Simulation summary

formula & symmetry & functional & remark & result \\
\hline
Y2MnCrO6 & P21/c & r²SCAN+U & - & largest sphere-integrated spin magnetic moment 3.33 Bohr magnetons; energy difference E$_{non}$-AM − E$_{AM}$ between the most stable non-altermagnetic and altermagnetic orders -31 meV per magnetic atom \\
Hf$_{2}$RhAl$_{3}$ & P6$_{3}$/mmc & DFT-r2SCAN & metallic, and in good metals electrons carry most of the heat & K/μ 1.57; longitudinal sound velocity 5.55 km s⁻¹; transverse acoustic velocity 3.25 km s⁻¹; average elastic wave velocity v$_{m}$ 3.61 km s⁻¹; Debye temperature θ$_{D}$ 421 K; minimum phonon thermal conductivity 1.0 W/mK \\
Ta$_{3}$O$_{6}$N & Cm & r²SCAN with spin–orbit coupling & - & spin splitting ΔE$_{VB}$ 12 meV; conduction-electron spin splitting 0.00 meV; conduction-band spin-splitting coefficient α 0.06 eV Å \\
anti-K2NiF4-type Sr$_{4}$Sb$_{2}$O & - & r²SCAN+rVV10 & - & computed minimum vertical band gap in the presence of SOC 1.24 eV \\
Ba$_{2}$AgAuBi$_{2}$ & P-6m2 & r²SCAN+rVV10 & - & electric field gradient V$_{zz}$ at Ba 0.06 ×10²¹ V/m²; η of the EFG at Ba 0.00; Ba NQCC (absolute value) 0.359 MHz; frequency of the uppermost Ba NQR line 0.180 MHz; electric field gradient V$_{zz}$ at Ag 15.6 ×10²¹ V/m²; η of the EFG at Ag 0.00 \\
La$_{2}$Pd$_{5}$Cu$_{5}$ & Pmmm & DFT-r2SCAN & - & bandwidth of hyperbolic dispersion 0.00 eV; average imaginary part of the interband relative permittivity (800–2500 nm) 29 \\
AcMnCuH$_{6}$ & P-6m2 & DFT-r2SCAN & - & magnetic moment 0.00 μB/atom \\
TlCd2InCl6 & C2/c & r²SCAN+rVV10 & - & computed minimum vertical band gap in the presence of SOC 2.75 eV \\
SrAlGeH & P3m1 & DFT-r2SCAN & - & K/μ 1.23; longitudinal sound velocity 5.27 km s⁻¹; transverse acoustic velocity 3.29 km s⁻¹; average elastic wave velocity v$_{m}$ 3.62 km s⁻¹; Debye temperature θ$_{D}$ 401 K; minimum phonon thermal conductivity 0.91 W/mK \\
Ba4In3Ge & Pmm2 & DFT-r2SCAN & - & Ba 5d partial density of states at the Fermi level per eV per Ba atom 0.17; In 5s partial density of states at the Fermi level per eV per In atom 0.010; In 5p partial density of states at the Fermi level per eV per In atom 0.26; Ge 4s partial density of states at the Fermi level per eV per Ge atom 0.005; Ge 4p partial density of states at the Fermi level per eV per Ge atom 0.073 \\
Pd$_{2}$Cu$_{2}$Au$_{5}$ & P-1 & DFT-r2SCAN & - & mean Bader charge on palladium atoms 0.01 e; mean Bader charge on copper atoms 0.36 e; mean Bader charge on gold atoms -0.15 e \\
K2Cu2NpSe4 & C2/m & r²SCAN+rVV10 & - & electron effective mass along b 2.9 m0; electron effective mass in a direction tilted 2 degrees from the a axis 33 m0 \\
NaLi$_{2}$LaBr$_{6}$ & R3 & DFT-HSE06 & - & computed E$_{gap}$ 5.50 eV \\
YAu4Zn6 & P-6m2 & DFT-r2SCAN & - & computed E$_{gap}$ 0.00 eV \\
TlIn$_{2}$PuI$_{6}$ & R3 & r²SCAN+rVV10 & - & formation energy relative to the convex hull 55 meV atom⁻¹; atomization energy per atom 2.87 eV atom⁻¹; crystal density 5.29 g/cc; heat of formation with spin-orbit effects included -0.824 eV atom⁻¹ \\
Bi$_{2}$ZnF$_{11}$ & Ibam & DFT-r2SCAN & - & DOS at E$_{F}$ with SOC 0.13 per eV per atom \\
SrMnRhGe$_{2}$ & I-4m2 & DFT-r2SCAN & - & volume 19.3 A^3/atom \\
SrMgCuSi$_{2}$ & I-4m2 & DFT-r2SCAN & - & nearest-neighbour spacing d(Si–Si) 2.39 Å; first-neighbor distance r(Cu–Si) 2.61 Å; first-neighbor distance r(Mg–Si) 2.61 Å; first-neighbor distance r(Sr–Si) 3.25 Å \\
calcium acetylide & I4/mmm & DFT-r2SCAN & - & energy separation between the two highest valence bands 1.33 eV \\
NaAgFeCl$_{5}$ & C2/c & r²SCAN+U+rVV10 & - & mean atoms-in-molecules (AIM) basin volume for Na 9.4 Å3; mean atoms-in-molecules (AIM) basin volume for Ag 23.2 Å3; mean atoms-in-molecules (AIM) basin volume for Fe 11.3 Å3; mean atoms-in-molecules (AIM) basin volume for Cl 32.4 Å3 \\
LiY4BiS8 & R3m & r²SCAN shifted to the HSE06 gap with spin–orbit coupling & - & long-wavelength limit of the optical refractive index n$_{∞}$ 2.41; electronic dielectric constant 5.81; index of refraction n for 589 nm light 2.59; long-wavelength birefringence 0.028; Δn at 589 nm 0.050; absorption threshold for vertical transitions at α = 1 μm⁻¹ 2.74 eV \\
In2Ti6Si2O(PO4)12 & R-3 & DFT-r2SCAN & - & electric field gradient V$_{zz}$ at In 1.57 ×10²¹ V/m²; η of the EFG at In 0.00; In NQCC (absolute value) 29.4 MHz; frequency of the uppermost In NQR line 4.89 MHz; electric field gradient V$_{zz}$ at Si 0.028 ×10²¹ V/m²; η of the EFG at Si 0.00 \\
potassium metathiosilicate & C2/m & r²SCAN+rVV10 shifted to the HSE06 gap & - & RI at 589 nm (along b) 1.90; refractive index along a* (λ = 589 nm) 1.99; refractive index along the c axis at 589 nm 2.00 \\
Cu$_{3}$InO$_{6}$ & Cmmm & DFT-r2SCAN & - & elastic shear modulus 75.9 GPa; Young modulus 201 GPa; Poisson's ratio 0.32; crystal density 6.43 g/cc; inverse volume compressibility 188 GPa; A$_{U}$ 0.66 \\